* ordered Hg0.5Zn0.5Te0.5Se0.5 (R3m), (10-14) slab: r²SCAN+rVV10 surface energy 0.4 J/m^2
* rhombohedral Al4C3 (R-3m): HSE06 calculated smallest direct band-gap energy Eg,dir 2.90 eV
* InSbS3 (P21/m): derived from AMSET without the carriers' screening of phonons (r²SCAN's bands fitted to HSE06's, with spin-orbit coupling), and from the phonons' Boltzmann equation (r²SCAN+rVV10) maximum n-type thermoelectric figure of merit at 600 K (κL scaled from 300 K) 0.33
* Mg2IrAl (F-43m), (210) slab: r²SCAN (remark: perhaps lowered by a distortion) surface energy 1.1 J/m^2